Calculated properties

1. Ba2Ca2Cd2AsPBi2 [Cm]: DFT (r2SCAN) electron band mass 0.14 mₑ
2. Ga2Zn4Ca3Sr3 [P3m1, No. 156]: DFT-PBEsol average volume per atom 25.8 Å3/atom
3. (110) ZnCo2Ge surface [P4/mmm, No. 123], 8.0 Å film: HISS (remark: doubtful: it includes the strain energy of another functional's geometry) γ_surf 1.54 J m-2
4. InIr2Mg [Fm-3m, No. 225], cadmium replacing magnesium, 1 in 8: hybrid DFT (HSE06) substitutional energy 1.38 eV
5. ZnNi2Ta [P4/mmm, No. 123]: DFT-PBEsol Debye temperature from elastic constants 364.8 K
6. Cu2PtSc4Mg [R-3m, No. 166]: DFT-PBEsol (remark: without LO-TO splitting) highest optical phonon frequency at Γ 298 cm⁻¹
7. (110) Ni4PtFe4Mn surface [P4mm, No. 99], 7.2 Å film: hybrid DFT (HSE06) electronic DOS in a window of about ±0.2 eV centered on the Fermi energy 0.287 states/eV per atom, spin polarization near the Fermi level -21.18 %, max. atomic spin moment m_s 4.386 μB
8. (100) BaSO4 surface [Pnma, No. 62], 13.3 Å film: DFT-PBEsol theoretical minimum direct energy gap 4.525 eV
9. GaInLi2S4 [I-4, No. 82]: DFT (r2SCAN) average volume per atom 21.5 Å3/atom
10. (110) VBaS3 surface [C2221, No. 20], 17.2 Å film: hybrid DFT (HSE06) EA 2.90 eV
11. W2Mo2STe7 [P3m1], Cr substituting for W (next to 6 Te), 1 in 6: hybrid DFT (HSE06) (remark: doubtful: it includes the strain energy of another functional's geometry) substitutional energy 1.36 eV
12. AuCuCa2 [Cmmm, No. 65]: hybrid DFT (HSE06) average volume per atom 23.9 Å3/atom
13. Mo3Ni [Pm-3n], neutral Mo vacancy, 32-atom cell: DFT (LDA) electronic DOS in a window of about ±0.4 eV centered on the Fermi energy 1.089 states/eV per atom
14. (11-20) InTi4SbN2 surface [P-6m2, No. 187], 7.9 Å film: DFT (r2SCAN) electronic DOS in a window of about ±0.2 eV centered on the Fermi energy 0.593 states/eV per atom
15. Sr2AgO2Br [R-3m], (11-20) surface, 8.0 Å film: hybrid DFT (HSE06) valence band maximum below the vacuum level 4.85 eV
16. (010) Ga8Cu3Pd2 surface [Cmmm, No. 65], 12.3 Å film: optPBE-vdW (remark: doubtful: it includes the strain energy of another functional's geometry) γ_surf 1.04 J m-2
17. LaIrGe2Si [I4mm]: DFT (r2SCAN) lattice parameter a 4.413 Å, cell length c 9.938 Å
18. Hf3Si2 [P4/mbm, No. 127], iron replacing hafnium (6-fold site), 1 in 18: r2SCAN+rVV10 (remark: doubtful: it includes the strain energy of another functional's geometry) substitutional energy 2.52 eV
19. RuCr8 [I4/mmm, No. 139]: DFT (LDA) (remark: doubtful: it includes the strain energy of another functional's geometry) formation energy 0.06 eV atom⁻¹
20. (100) PdY3 surface [Pnma, No. 62], 3.5 Å film: DFT (r2SCAN) work function Φ 2.64 eV
21. CaAuBi [Cmc21], neutral Ca vacancy, 24-atom cell, from the pure elements: DFT-PBEsol formation energy 2.33 eV
22. PdSe2 [Pa-3], Nb substituting for Pd, 1 in 8: WC (remark: doubtful: it includes the strain energy of another functional's geometry) substitutional energy -0.71 eV
23. ZrCaP2, (11-20)-oriented film, about 9 Å thick (on the ordered crystal's own axes), with Mg for the outermost Ca: HSE12s+SOC theoretical band-gap energy 0.18 eV
24. ordered In0.5Ga0.5Se [Pmma, No. 51]: HSE12s theoretical band-gap energy 1.56 eV
25. V3RuRh4 [Amm2], Ti substituting for V (site 1 of 3), 1 in 12: DFT (r2SCAN) (remark: doubtful: the cells may be in different spin or electronic states, so their differences needn't come from the stated change) electronic DOS in a window of about ±0.4 eV centered on the Fermi energy 0.817 states/eV per atom, M_tot per cell 8.969 μB
26. (100) RhMgSr2O6 surface [I4/m, No. 87], 11.0 Å film: hybrid DFT (HSE06) (remark: not the ground state; doubtful: it includes the strain energy of another functional's geometry) γ_surf 1.03 J m-2
27. U3O8 [Cmmm, No. 65]: hybrid DFT (HSE06) net magnetic moment μ 0.18 μB/atom
28. FeScSi [P4/nmm, No. 129], neutral interstitial scandium, 24-atom cell, from the pure elements: PET-OMat-S (machine-learned potential) formation energy 2.51 eV
29. RbCsTeF6 [P3, No. 143], neutral interstitial fluorine, 27-atom cell, from the pure elements: BLYP (remark: doubtful: it includes the strain energy of another functional's geometry) formation energy -0.21 eV
30. AlGa6As4Sb3 [Cm, No. 8], neutral vacancy on the antimony sublattice (site 3 of 3), 42-atom cell: DFT (LDA) (remark: doubtful) M_tot per cell 0.000 μB, max. atomic spin moment m_s 0.000 μB
31. Al4SrO7 [C2/c, No. 15], hafnium replacing strontium, 1 in 4: hybrid DFT (HSE06) (remark: doubtful: differences from other cells or methods may come from unequal k-meshes, smearings or other settings) max. atomic spin moment m_s 0.406 μB
32. (11-20) Pb3SSe2 surface [P-3m1, No. 164], 8.5 Å film: DFT (r2SCAN) theoretical minimum direct energy gap 1.557 eV